First-principles data

When Rh2In3 [P-3m1, #164] (-1.6% uniaxial strain along [0001]) is calculated with HSE06, the lowest zone-centre optic mode frequency (negative when imaginary) is 104.9 cm⁻¹.

We ran Stillinger-Weber (force field) on HgZnSSe [R3m] (-0.5% biaxial strain in the (0001) plane) and found that its lowest zone-centre optic mode frequency (negative when imaginary) is 40.64 cm⁻¹.

We ran HSE12s on HfNi2Si2 [I4/mmm, #139] and found that its lowest zone-centre optic mode frequency (negative when imaginary) is 145.8 cm⁻¹.

We ran PBEsol on RbAgAlF6 [C2, #5] and found that its lowest zone-centre optic mode frequency (negative when imaginary) is 28.27 cm⁻¹.

When D019 Ti3Sn is calculated with MACE-MPA-0 (machine-learned potential), the lowest zone-centre optic mode frequency (negative when imaginary) is 81.52 cm⁻¹.

We ran PBEsol on TiIr [Cmmm, #65] (-0.75% biaxial strain in the (001) plane) and found that its lowest zone-centre optic mode frequency (negative when imaginary) is 103.4 cm⁻¹.

We ran MACE-MPA-0 (machine-learned potential) on Ni5AgSn2 [Amm2, #38] and found that its lowest zone-centre optic mode frequency (negative when imaginary) is 63.77 cm⁻¹.

We ran PBEsol on NaLaTiO4 [P4/nmm, #129] and found that its lowest zone-centre optic mode frequency (negative when imaginary) is 66.65 cm⁻¹, its mean electronic dielectric constant ε_∞ is 4.596, its long-wavelength index of refraction (isotropic average) is 2.144 and its optical anisotropy Δn (n_e − n_o) is -0.125.

We ran PET-OMAD-S (machine-learned potential) on CaMgScIn [F-43m, #216] and found that its lowest zone-centre optic mode frequency (negative when imaginary) is 119.7 cm⁻¹.

We ran r2SCAN on In2SnBi2 [C2/m, #12] (+1% biaxial strain in the (100) plane, other dimensions held) and found that its lowest zone-centre optic mode frequency (negative when imaginary) is 10.34 cm⁻¹.

We ran PBEsol on Pt2Cl5F3 [Cm, #8] and found that its lowest zone-centre optic mode frequency (negative when imaginary) is 58.33 cm⁻¹.

When Na2Ga2OSe3 [C2, #5] is calculated with HSE06, the lowest zone-centre optic mode frequency (negative when imaginary) is 63.53 cm⁻¹.

When AuPS2 [Pm, #6] (+2% biaxial strain in the (100) plane) is calculated with r²SCAN+D3(BJ), the lowest zone-centre optic mode frequency (negative when imaginary) is 104.9 cm⁻¹.

When InAl3P2Bi2 [Cmm2] is calculated with PBEsol, the lowest zone-centre optic mode frequency (negative when imaginary) is 38.33 cm⁻¹, the directionally averaged lattice thermal conductivity κ_L at 300 K is 8.597 W/m-K and the mean κ_lat of the monoisotopic crystal at T = 300 K is 8.600 W/m-K.

When CdSn4Te5 [I4, #79] is calculated with SevenNet-l3i5 (machine-learned potential), the lowest zone-centre optic mode frequency (negative when imaginary) is 20.06 cm⁻¹.

When Rb2RuBr6 [Fm-3m, #225] is calculated with SevenNet-l3i5 (machine-learned potential), the lowest zone-centre optic mode frequency (negative when imaginary) is 21.31 cm⁻¹.